First-principles data

crystal & symmetry & case & functional & work function Φ [eV] \\
\hline
V8Ru & I4/mmm & (100) surface, ending in 3 V over V2Ru & r2SCAN & 3.89 \\
TiNbC$_{2}$ & P4/mmm & (110)-oriented surface, terminated by TiNbC$_{2}$ over TiNbC$_{2}$ & r2SCAN & 3.83 \\